Calculated properties

compound & space group & method & volume per atom [Å3/atom] \\
\hline
CdSn$_3$S$_4$ & P4mm & rev-vdW-DF2 & 24.8 \\